First-principles data

Compound, System, Method, Remark, "Slope of the formation energy with tensile biaxial strain in the (001) plane (charge +3, Fermi level at the valence band top) [meV/%]", "Slope of the formation energy with tensile strain under uniaxial stress along [100] (charge +3, Fermi level at the valence band top, minimum over orientations) [meV/%]", "Slope of the formation energy with tensile strain under uniaxial stress along [100] (charge +3, Fermi level at the valence band top, maximum over orientations) [meV/%]"
rhombohedral perovskite lanthanum aluminium oxide, "(N_{O}–Mg_{Al}) defect complex, charge-state-specific ground-state geometry", DD-r2SCAN, "rough, as the host's stress is far from linear; the supercell may bias an open shell's anisotropy; not checked against measurements", -259, -184, 149